- Y₂CBi in P6₃/mmc: r2SCAN optical reflectivity R at 450 nm 48 %, optical reflectivity R at 550 nm 52 %, optical reflectivity R at 633 nm 51 %, optical reflectivity R at 650 nm 51 %
- YPd6Al in P4/mmm: r2SCAN optical reflectivity R at 450 nm 57 %, optical reflectivity R at 550 nm 58 %, optical reflectivity R at 633 nm 55 %, optical reflectivity R at 650 nm 54 %
- NiAu2Zn in P4mm: r2SCAN optical reflectivity R at 450 nm 54 %, optical reflectivity R at 550 nm 59 %, optical reflectivity R at 633 nm 62 %, optical reflectivity R at 650 nm 62 %
- Zn₄Au₃Mn in I4/mmm: r2SCAN optical reflectivity R at 450 nm 63 %, optical reflectivity R at 550 nm 56 %, optical reflectivity R at 633 nm 58 %, optical reflectivity R at 650 nm 60 %
- CrMo₆V₂ in P-3m1: r2SCAN optical reflectivity R at 450 nm 57 %, optical reflectivity R at 550 nm 60 %, optical reflectivity R at 633 nm 60 %, optical reflectivity R at 650 nm 61 %
- Al₂AgMg₃Y₃ in P-62m: r2SCAN optical reflectivity R at 450 nm 54 %, optical reflectivity R at 550 nm 67 %, optical reflectivity R at 633 nm 62 %, optical reflectivity R at 650 nm 62 %
- L12 Pt₃Y: r2SCAN optical reflectivity R at 450 nm 69 %, optical reflectivity R at 550 nm 59 %, optical reflectivity R at 633 nm 50 %, optical reflectivity R at 650 nm 48 %
- Ir₂NiCoLa₈ in Cmmm: r2SCAN optical reflectivity R at 450 nm 41 %, optical reflectivity R at 550 nm 50 %, optical reflectivity R at 633 nm 60 %, optical reflectivity R at 650 nm 60 %
- ScSrGe in P4/nmm: r2SCAN optical reflectivity R at 450 nm 39 %, optical reflectivity R at 550 nm 43 %, optical reflectivity R at 633 nm 45 %, optical reflectivity R at 650 nm 45 %
- Ag8ZnAl4 in C2/m: r2SCAN optical reflectivity R at 450 nm 68 %, optical reflectivity R at 550 nm 70 %, optical reflectivity R at 633 nm 71 %, optical reflectivity R at 650 nm 71 %
- Al₅ZnCu₆ in Immm: r2SCAN optical reflectivity R at 450 nm 74 %, optical reflectivity R at 550 nm 71 %, optical reflectivity R at 633 nm 70 %, optical reflectivity R at 650 nm 70 %
- GaPtRuSc in F-43m: r2SCAN optical reflectivity R at 450 nm 42 %, optical reflectivity R at 550 nm 44 %, optical reflectivity R at 633 nm 50 %, optical reflectivity R at 650 nm 51 %